Simulation summary

Crystal & Symmetry & Functional & Remark & Formation enthalpy [eV/atom] \\
\hline
Ba2N & R-3m & rev-vdW-DF2 & doubtful: it includes the strain energy of another functional's geometry & -0.59 \\